DFT results

a pair of neutral Mn and Mo atoms in vacuum (collision: head-on, energy: CM frame, electronic state: lowest found) was studied in scalar-relativistic ωB97M-V (remark: not checked against measurements), where its closest-approach distance at 1 eV equals 1.907 Å, its closest-approach distance at 3 eV equals 1.621 Å, its closest-approach distance at 10 eV equals 1.397 Å, its closest-approach distance at 30 eV equals 1.212 Å, its closest-approach distance at 100 eV equals 0.992 Å and its closest-approach distance at 300 eV equals 0.794 Å.